According to HSE06, a neutral B vacancy (site 3 of 4) in B4P3As (space group P3m1) (32-atom cell) has a theoretical HOMO-LUMO energy gap ΔEHL of 0.000 eV.
According to r²SCAN, KBiO2 (space group C2/c, monoclinic) has a heat of formation of -1.49 eV atom⁻¹.
At the r²SCAN level, Zr3HfTi2Ge2P (space group Amm2, orthorhombic) shows an average bond length from Hf to its 12 closest atoms of 2.960 Å.
According to TM, a Sr-for-La substitution in LaYIn6 (space group P4/mmm, tetragonal) (1 in 4) has a density of electronic states g(E) within roughly 0.4 eV on either side of the Fermi level of 0.466 states/eV per atom.
At the r²SCAN level, a neutral Ni vacancy defect (site 3 of 3) in PtNi3O6 (space group R3, rhombohedral) (40-atom cell) shows a theoretical widest gap in the density of states around EF of 0.429 eV and a theoretical HOMO-LUMO energy gap ΔEHL of 0.000 eV.
At the r²SCAN level, a film, in (110) orientation, of ZrPd2In (about 7 Å thick, with Ga for the outermost In) (remark: doubtful) shows a density of electronic states g(E) within roughly 0.2 eV on either side of the Fermi level of 0.637 states/eV per atom.
According to rVV10, a neutral Ta vacancy (site 4 of 4) in Ta4WTe10 (space group Cm) (45-atom cell) has a density of electronic states g(E) within roughly 0.4 eV on either side of the Fermi level of 0.659 states/eV per atom.
At the PET-MAD-S 1.6 (machine-learned potential) level, a neutral H interstitial in Ba2Pd6BAs (space group C2/m) (30-atom cell, from the pure elements) shows an E_f of -0.01 eV.
According to HSE06, the (10-10) surface plane of PdNiCu2 (space group R-3m, rhombohedral) (6.0 Å film) (remark: doubtful) has a work function of 4.60 eV.
According to PBEsol, a neutral interstitial H atom in Si11C3 (space group Cm, monoclinic) (42-atom cell) has a density of electronic states g(E) within roughly 0.4 eV on either side of the Fermi level of 0.182 states/eV per atom.
According to r²SCAN, the (100) surface plane of AgCuAu2Sn2 (space group Immm, orthorhombic) (6.0 Å film) has an avg. NN distance rNN of 2.703 Å, a separation of the film's two opposite outermost atomic planes of 4.080 Å and a separation of the closest pair of atoms of 2.634 Å.
At the HSE06 level, Ru substituting for Cd in stannite Cu2CdGeSe4 (space group I-42m) (1 in 4) (remark: doubtful: a missing or small moment may come from starting with too little spin, or none) shows a theoretical HOMO-LUMO energy gap ΔEHL of 0.000 eV.
At the LDA level, a Mo-for-W substitution (site 2 of 3) in Ta2NbW3C6 (space group Cm, monoclinic) (1 in 6) (remark: doubtful: it includes the strain energy of another functional's geometry) shows a substitution energy E_sub of 0.00 eV.
According to WC, the (001) surface plane of TlCdBr3 (space group Pnma, orthorhombic) (15.2 Å film) (remark: doubtful: it includes the strain energy of another functional's geometry) has a surface energy of 0.12 J/m2.
According to r²SCAN, a neutral Zr-on-Rh antisite (site 3 of 3) in La2ZrRh4Sb3 (space group P-4m2) (30-atom cell, from the pure elements) has an E_f of 3.38 eV.
According to HSE06, a neutral Zn vacancy (site 2 of 2) in Rb2Zn3O4 (space group C2/c) (36-atom cell, from the pure elements) (remark: doubtful: it includes the strain energy of another functional's geometry) has an E_f of 6.10 eV.